Computed values

Task: estimate the LAK on r2SCAN geometries result for Ge:Ga (Fd-3m, [Ga] = 6.8×10²⁰ cm⁻³, 1.56% of Ge sites) (periodic array of neutral dopants, at the undoped r2SCAN lattice, no spin-orbit coupling, conduction band edge taken at L) (remark: not checked against measurements).
Answer: root-mean-square matrix element for hole scattering by dopants, multiplied by the cell volume, at wavevector transfer 0.55 Å⁻¹ and 0.38 eV from the band edge 52 eV Å³

Task: estimate the ωB97M-V/C-PCM//B3LYP-D4 result for the aqueous cleavage of the Al-O bond of Al(OH)2(H2O)-OSi(OH)3 (a cluster model of a silicate of Al) by HBr (3 further explicit waters, etchant at 1 mol/L, its parts already together, a path on which the metal first binds the new group) (remark: this method missed its lab check; includes the metal's uptake of water; the metal may hold too few waters; forms with a further bridge, which can be much lower, were left out).
Answer: ΔG$_{RC}$ relative to isolated reactants (T = 25 °C) -34.9 kJ mol⁻¹, free energy of TS1 with respect to the isolated reactants at 25 °C (Al–Br formation with 3 H transfers) 1.1 kJ mol⁻¹, relative free energy of the pre-cleavage intermediate carrying a new non-aqua ligand on the metal (25 °C, sum of isolated reactants set to zero) 2.3 kJ mol⁻¹, G(TS2) − G(separated reactants) for the Al–O bond-breaking step at 25 °C 15.7 kJ mol⁻¹ and Gibbs free energy of the product complex relative to the separated reactants at 25 °C 3.6 kJ mol⁻¹